{"formula": "In-Ga-Zn oxide (amorphous, 1:1:2 metal atomic ratio)", "case": "Zn atom (neighbours O at 1.98, 1.99 and 2.01 Å; H at 1.67 Å; nearest metal Zn at 2.73 Å; 1.67 Å from the defect) at an O vacancy holding one H (charge +1; as H on metal; the missing O was bonded to 1 In, 1 Ga and 2 Zn; nearest metals Zn at 1.9 Å, Zn at 1.9 Å, In at 2.3 Å, Ga at 2.9 Å and Ga at 3.6 Å)", "xc": "HSE06 ΔSCF on r²SCAN geometries", "remark": "not checked against measurements; a learned potential made the glass; without the cell's charged background, about 0.2 eV higher per unit of positive charge", "zinc 2p core-level binding energy minus its mean value in the film without defects [eV]": 0.43}